First-principles data

A pair made of hafnium-site silicon and a vacant hafnium site (SiHf–VHf) in Hf1 O4 Zr1 (space group Pc, No. 7) (polar orthorhombic phase, alternating Hf and Zr (001) layers, charge state -4, C1 symmetry) was studied in PBEsol at r2SCAN's lattice, where its bond length Si-O (the shortest at the defect) equals 1.594 Å.

An O atom (bonded to 1 In, 1 Ga and 2 Zn at 1.88 to 2.23 Å) in amorphous In-Ga-Zn oxide (In:Ga:Zn = 2:1:3) (defect-free, quenched sample 4) was studied in HSE06 on r2SCAN geometries (remark: such values missed their lab check; a learned potential made the glass), where its quadrupole coupling C_Q of ¹⁷O equals 2.93 MHz.